Computed values

We ran r2SCAN on Mg5InAl2 in I4/mcm and found that its ⟨V_Bader⟩(Mg) is 8.9 Å^3, its ⟨V_Bader⟩(In) is 51.7 Å^3 and its ⟨V_Bader⟩(Al) is 39.3 Å^3.

When AgCu2SiS4 in I-42m is calculated with r2SCAN, the ⟨V_Bader⟩(Ag) is 20.2 Å^3, the ⟨V_Bader⟩(Cu) is 13.3 Å^3, the ⟨V_Bader⟩(Si) is 6.0 Å^3 and the ⟨V_Bader⟩(S) is 24.1 Å^3.

When Y7RuS5 in Cmc2_1 is calculated with r2SCAN, the ⟨V_Bader⟩(Y) is 16.8 Å^3, the ⟨V_Bader⟩(Ru) is 40.4 Å^3 and the ⟨V_Bader⟩(S) is 27.0 Å^3.

We ran r2SCAN on V4CP2 in P-62m and found that its ⟨V_Bader⟩(V) is 9.2 Å^3, its ⟨V_Bader⟩(C) is 11.1 Å^3 and its ⟨V_Bader⟩(P) is 16.9 Å^3.